When a Cu_Zn center in tetragonal magnesium cadmium zinc oxide (Mg2CdZnO4) in P4mm, tetragonal (substitution level 1/4) is calculated with GGA-PBE, the net spin magnetic moment per cell is 1 μ_B and the maximum site-projected spin moment is 0.530 μ_B.